When a surface Mo atom (bonded to O and 10 Mo, and to C of the adsorbate; 0.9 Å below the adsorbate-free surface's top heavy atom) beside intact adsorbed 1,3-dimethylimidazol-2-ylidene on Mo(110), with half a layer of O in threefold hollows (2×1) (coverage 0.89 per nm²) is calculated with r²SCAN+rVV10, the Mo-O bond distance is 2.09 Å, the minimum bond distance r_min(Mo–Mo) is 2.59 Å, the longest Mo–Mo bond length is 3.36 Å and the molybdenum–carbon bond distance to the adsorbate is 2.30 Å.